Calculated properties

transition-state theory on optB88-vdW//r²SCAN+rVV10 (no better than guessing on published processes) run on Co(0001) (clean) vs. a-SiO2 (4.1 OH nm⁻²), initial uptake of HfCl4 after the inhibitor aniline (100 Pa; a layer with a one-molecule gap in each cell wherever it stays), at 10 Pa precursor (remark: r2SCAN+rVV10 missed its lab check on sticking probabilities; first steps on ideal surfaces, not a film's selectivity; one patch of a glass that a learned potential made; the slab has a lower form; this approach missed its lab check on selectivity; uptake on Co(0001) may be too high) finished: log10 of the relative uptake rate on Co(0001) versus SiO2 at 150 °C = 0.0, log10 of the relative uptake rate on Co(0001) versus SiO2 at 250 °C = 0.0, log10 of the relative uptake rate on Co(0001) versus SiO2 at 350 °C = 0.1